Calculated properties

When aluminum-site molybdenum in corundum (alumina) (charge 0, spin 3/2, about C3 symmetry, nucleus: Al with 6 O at 1.82 to 1.99 Å, 3.27 Å from the atom with the most spin, mean of 3 alike) is calculated with HSE06 (remark: the isotropic part lacks core polarization), the isotropic ²⁷Al HFCC is 5.27 MHz and the ²⁷Al anisotropic hyperfine constant b (A∥ = a + 2b) is 0.67 MHz. We ran HSE06 on the lithium-zinc pair (Li_Al–Zn_Al) in aluminum nitride (charge 0, spin 3/2, about Cs symmetry, nucleus: Al with 4 N at 1.86 to 1.89 Å, 3.82 Å from the atom with the most spin, mean of 2 alike) (remark: the isotropic part lacks core polarization) and found that its isotropic ²⁷Al HFCC is -8.84 MHz and its ²⁷Al anisotropic hyperfine constant b (A∥ = a + 2b) is 0.32 MHz.